DFT results

Formula	Space group	Case	Theory	Result	lab value
Pb$_{2}$TeCl$_{2}$	Pnma	-	r2SCAN+rVV10	mean surface energy of the equilibrium morphology 0.28 J/m^2; area fraction of the dominant facet family in the Wulff shape 34 %; Wulff shape flatness 1.23; elongation of the crystal's equilibrium form 1.33; Wadell sphericity of the Wulff polyhedron 0.89; nanoparticle formation energy (size 5 nm) -0.906 eV/atom	-
PaOsAl$_{2}$	Fm$\bar{3}$m	-	r2SCAN	V/N 17.6 Å³ per atom	-
ZrSn$_{2}$S$_{4}$	Pbam	-	r2SCAN+rVV10	ΔH$_{f}$ -1.04 eV/atom	-
lead tetragermanate	P321	-	r2SCAN	ρ 5.93 g/cm³; energy above the convex hull of competing phases 23 meV/atom; cohesive energy (E$_{coh}$) 4.87 eV/atom	PbGe4O9 (otjisumeite): density 5.77 g/cm³ (single crystal, calculated from X-ray cell)
Ba$_{2}$MgCu$_{2}$	R$\bar{3}$m	-	r2SCAN+rVV10	V/N 33.5 Å³ per atom	-
MnFeSi2	Immm	-	r2SCAN	V/N 12.3 Å³ per atom	-
Y$_{2}$SiTe	I4$_{1}$/amd	-	r2SCAN	incompressibility 64 GPa	-
NaBi$_{5}$Ta$_{4}$O$_{18}$	Cm	-	G0W0@r2SCAN	computed G0W0 band gap 4.56 eV	-
Er$_{3}$CuAu$_{2}$Al$_{3}$	P$\bar{6}$2m	-	r2SCAN	ρ 9.78 g/cm³; energy above the convex hull of competing phases -22 meV/atom; density of states at the Fermi level 0.50 per eV per atom	-
quaternary Heusler MnCoNiSn	-	-	r2SCAN+rVV10	ρ 8.89 g/cm³; energy above the convex hull of competing phases -15 meV/atom; cohesive energy (E$_{coh}$) 4.45 eV/atom; density of states at the Fermi level 0.24 per eV per atom	-
Sr$_{16}$NbV$_{7}$O$_{32}$	P4/mmm	-	r2SCAN+U	V/N 13.5 Å³ per atom	-
HfZr5N5	C2/m	interstitial He	r2SCAN	E$_{bind}$ (single He interstitial) -3.04 eV; partial atomic volume of a single added He atom 3.7 Å³; net cell magnetic moment change ΔM for one added He atom 0.00 Bohr magnetons	-